{"formula": "ThCr2Si2-type PuCo2Si2(1 0 1)", "case": "outermost layer Pu, subsurface Co", "xc": "r2SCAN", "vacuum work function [eV]": 2.39}
{"formula": "rhombohedral CaNi3 intermetallic", "sg": "R-3m", "case": "(10-11) facet, outermost layer Ni, subsurface Ca", "xc": "r2SCAN", "vacuum work function [eV]": 3.16}
{"formula": "tetragonal MnFe3Si8 (manganese iron silicide)", "sg": "P4/mmm", "case": "(1 0 0) facet, outermost layer 8 Si, subsurface MnFe3", "xc": "r2SCAN", "vacuum work function [eV]": 4.63}
{"formula": "tetragonal TaAs (tantalum arsenide)", "sg": "I41md", "case": "(1 0 3) facet, outermost layer As, subsurface TaAs", "xc": "r2SCAN", "vacuum work function [eV]": 4.80}
{"formula": "monoclinic CuSi2P3(1 1 0)", "sg": "Cc", "case": "outermost layer P, subsurface Si and P", "xc": "r2SCAN", "vacuum work function [eV]": 5.47}
{"formula": "alpha-Co2Si(0 1 3)", "case": "outermost layer Co2Si, subsurface Co2Si", "xc": "r2SCAN", "vacuum work function [eV]": 4.83}
{"formula": "NdCr4Al8", "sg": "I4/mmm", "case": "(100) surface, ending in Al over Al and 4 Cr", "xc": "r2SCAN", "vacuum work function [eV]": 4.56}
{"formula": "rhombohedral Bi2AsTe(0001)", "sg": "R-3m", "case": "outermost layer Bi, subsurface As", "xc": "r2SCAN+rVV10", "vacuum work function [eV]": 4.10}
{"formula": "rhombohedral Ta7Fe6 intermetallic", "sg": "R-3m", "case": "(0001) facet, outermost layer 3 Fe, subsurface Ta", "xc": "r2SCAN", "vacuum work function [eV]": 4.84}
{"formula": "orthorhombic ScTi2N (scandium titanium nitride)", "sg": "Cmmm", "case": "(1 0 0) facet, outermost layer ScTi2N, subsurface ScTi2N", "xc": "r2SCAN", "vacuum work function [eV]": 3.74}
{"formula": "tetragonal Sr2IrO4 (strontium iridium oxide)", "sg": "I4/mmm", "case": "(0 0 1) facet, outermost layer O, subsurface Sr", "xc": "r2SCAN", "vacuum work function [eV]": 2.55}
{"formula": "Ni4B3", "sg": "C2/c", "case": "(110) surface, ending in B over B and 2 Ni", "xc": "r2SCAN", "vacuum work function [eV]": 5.37}
{"formula": "B2 ZrIr(1 0 0)", "case": "outermost layer half a plane of Ir, subsurface Zr", "xc": "r2SCAN", "vacuum work function [eV]": 4.35}
{"formula": "tetragonal Sr2Pt3AuSi4 (strontium platinum gold silicide)", "sg": "P-4m2", "case": "(0 0 1) facet, outermost layer half a plane of Sr, subsurface Pt", "xc": "r2SCAN", "vacuum work function [eV]": 2.02}
{"formula": "tetragonal Pd5AlSi (palladium aluminum silicide)", "sg": "P4/mmm", "case": "(0 0 1) facet, outermost layer PdAl, subsurface 2 Pd", "xc": "r2SCAN", "vacuum work function [eV]": 4.55}
{"formula": "orthorhombic Ba2SrPt intermetallic", "sg": "Pnna", "case": "(0 0 1) facet, outermost layer 2 Sr, subsurface Pt", "xc": "r2SCAN", "vacuum work function [eV]": 2.44}